Computed values

3C-SiC [F-43m], Ta on C's site, charge +1, Ta relaxed off the site, no free-carrier scattering, 1e20 defects/cm³ by r2SCAN + T-matrix and Boltzmann transport (remark: this method missed its lab check on dopants that give free carriers) => mean phonon-defect scattering rate τ⁻¹ at 2 THz from the mass perturbation V$_{M}$ alone 3.8 ns⁻¹, mean phonon-defect scattering rate τ⁻¹ at 3 THz from the mass perturbation V$_{M}$ alone 47 ns⁻¹, mean phonon-defect scattering rate τ⁻¹ at 4 THz from the mass perturbation V$_{M}$ alone 680 ns⁻¹, mean phonon-defect scattering rate τ⁻¹ at 6 THz from the mass perturbation V$_{M}$ alone 140 ns⁻¹, mean phonon-defect scattering rate τ⁻¹ at 8 THz from the mass perturbation V$_{M}$ alone 67 ns⁻¹, mean phonon-defect scattering rate τ⁻¹ at 12 THz from the mass perturbation V$_{M}$ alone 78 ns⁻¹